DFT results

CoPt<sub>2</sub>Ni [Pmmm, no. 47] ((100) in-plane biaxial strain of +3%, no out-of-plane cell relaxation) was studied in revPBE, where its magnetization M equals 0.9 μB per atom.

Within PBEsol, PbGe<sub>3</sub> [P-6m2, no. 187] is found to have a density of 6.545 g/cc, a mean distance to the closest neighbouring atom of 2.513 Å, a unit-cell parameter a of 4.220 Å, a c-axis lattice parameter of 13.98 Å and an average distance from the Pb site to its 4 nearest neighbors of 2.736 Å.